Computed values

| Formula | Case | Functional | Remark | Rice-Wang change in the work of separation per solute atom (negative if embrittling) (solute at its most stable site on either fracture surface) [eV] | Change in the work of separation per area (solute at its most stable site on either fracture surface) [J/m²] |
|---|---|---|---|---|---|
| V at the Σ19 (116)[1$\bar{1}$0] symmetric tilt grain boundary in bcc Mo | Γ = 1/0.61 atoms/nm² | r²SCAN | only its sign was checked against measurements | 0.24 | 0.06 |